- amorphous indium-tantalum oxide with a cation ratio of In:Ta = 5:1: DFT (r2SCAN) (remark: a learned potential made the glass; not checked against measurements; sensitive to soft modes) ionic part of the static dielectric constant 14.7